Calculated properties

r²SCAN+D3(BJ) run on CdZnCl4, ultrathin sheet (remark: doubtful: it includes the strain energy of another functional's geometry) finished: formation energy = -1.3 eV per atom